DFT results

PET-MAD-S 1.6 (machine-learned potential) predicts that a mercury dopant on a zinc site (HgZn) (site 5 of 6) in Zn6STe5 (Pm, No. 6) (substitution level 1/12) has a substitution energy E_sub of 1.0 eV.
PET-OMAD-S (machine-learned potential) gives a cadmium dopant on an aluminum site (CdAl) in CuAlSTe (I212121, No. 24) (substitution level 1/8) a substitution energy E_sub of 0.8 eV.